Q: What does DFT (LDA) give for a Rh substitutional on Co in Cr2Co (space group I4/mmm, no. 139) (1 in 9) (remark: doubtful: it includes the strain energy of another functional's geometry)?
A: The substitution energy E_sub is 0.39 eV.

Q: What does DFT-r2SCAN give for an Al substitutional on Ga in BaRh2GaAs (space group I4mm, no. 107) (1 in 5)?
A: The substitution energy E_sub is 0.02 eV.